According to rev-vdW-DF2//r2SCAN+rVV10, (2,4-dimethylpentadienyl)(ethylcyclopentadienyl)ruthenium adsorbed on a full inhibitor layer of acetic acid (bound by AcOH + OH* → C2H3O2* + H2O; 3.4 per nm²) on amorphous SiO2 with 4.1 OH per nm² (1.45 nm² cell) (remark: not checked against measurements; crowded by its periodic images; one patch of a glass that a learned potential made; the slab has a lower form) has an adsorption energy for molecular (undissociated) adsorption, negative if favourable of -0.67 eV.

At the CCSD(T)//PBE0-D3(BJ) level, the gas-phase reaction InCpMe2 → InCpMe + Me (remark: not checked against measurements) shows a bond dissociation energy at 298 K (as an enthalpy) of 245.0 kJ mol⁻¹.

At the r²SCAN level, interstitial H in amorphous In-Ga-Zn oxide (In:Ga:Zn = 1:3:6) (mean over O sites bonded to 1 In + 2 Ga) (remark: a learned potential made the glass; not checked against measurements) shows a relative site energy versus the average O site (q = +1) of 0.23 eV.

According to ωB97M-V/C-PCM//B3LYP-D4, the cleavage of the Si-N bond in Si(NH2)F2-NH2 (a Si3N4 model cluster) by aqueous F⁻ (explicit solvation by 3 further H2O, 1 mol dm⁻³ etchant, by an associative mechanism) (remark: this method missed its lab check; the change with temperature is unreliable; ωB97M-V's Si-N barriers are far below those from measured etch rates) has a log10 of the Eyring rate constant per bond (s⁻¹) at 80 °C and 1 M etchant of 3.8.